Computed values

gaseous InMe2(nBu) (name: butyldimethylindium) was studied in binary-encounter-Bethe (BEB) theory on G0W0 levels//ωB97X-D3(BJ) (remark: not checked against measurements), where its total electron ionization cross section at 10 eV equals 0.357 Å², its total electron ionization cross section at 12 eV equals 1.09 Å², its total electron ionization cross section at 15 eV equals 3.64 Å², its total electron ionization cross section at 20 eV equals 8.94 Å², its total electron ionization cross section at 30 eV equals 16.4 Å² and its total electron ionization cross section at 50 eV equals 22.3 Å².
gaseous SiI4 (name: silicon tetraiodide) was studied in binary-encounter-Bethe (BEB) theory on G0W0 levels//ωB97X-D3(BJ) (remark: not checked against measurements), where its total electron ionization cross section at 10 eV equals 0.200 Å², its total electron ionization cross section at 12 eV equals 2.86 Å², its total electron ionization cross section at 15 eV equals 7.84 Å², its total electron ionization cross section at 20 eV equals 14.4 Å², its total electron ionization cross section at 30 eV equals 21.6 Å² and its total electron ionization cross section at 50 eV equals 25.2 Å².
gaseous ZnEt2(NMe3) (name: diethyl(trimethylamine)zinc) was studied in binary-encounter-Bethe (BEB) theory on G0W0 levels//ωB97X-D3(BJ) (remark: not checked against measurements), where its total electron ionization cross section at 10 eV equals 0.560 Å², its total electron ionization cross section at 12 eV equals 1.41 Å², its total electron ionization cross section at 15 eV equals 4.05 Å², its total electron ionization cross section at 20 eV equals 9.82 Å², its total electron ionization cross section at 30 eV equals 18.4 Å² and its total electron ionization cross section at 50 eV equals 25.6 Å².
gaseous OsS3 (name: osmium trisulfide) was studied in binary-encounter-Bethe (BEB) theory on Hartree-Fock orbitals with an ωB97M-V threshold (remark: not checked against measurements), where its total electron ionization cross section at 10 eV equals 0.0424 Å² and its total electron ionization cross section at 12 eV equals 0.932 Å².
Within binary-encounter-Bethe (BEB) theory on G0W0 levels//ωB97X-D3(BJ), gaseous OsOCl3 (name: trichlorooxoosmium) (remark: not checked against measurements) is found to have a total electron ionization cross section at 10 eV of 0.0640 Å², a total electron ionization cross section at 12 eV of 0.431 Å², a total electron ionization cross section at 15 eV of 2.18 Å², a total electron ionization cross section at 20 eV of 6.14 Å², a total electron ionization cross section at 30 eV of 11.4 Å² and a total electron ionization cross section at 50 eV of 15.8 Å².
Within binary-encounter-Bethe (BEB) theory on G0W0 levels//ωB97X-D3(BJ), gaseous SiFI (name: fluoroiodosilylene) (remark: not checked against measurements) is found to have a total electron ionization cross section at 10 eV of 0.0475 Å², a total electron ionization cross section at 12 eV of 1.03 Å², a total electron ionization cross section at 15 eV of 2.61 Å², a total electron ionization cross section at 20 eV of 4.89 Å², a total electron ionization cross section at 30 eV of 7.75 Å² and a total electron ionization cross section at 50 eV of 9.53 Å².
gaseous AuMe2 (name: dimethylgold) was studied in binary-encounter-Bethe (BEB) theory on Hartree-Fock orbitals with an ωB97M-V threshold (remark: not checked against measurements), where its total electron ionization cross section at 10 eV equals 0.250 Å².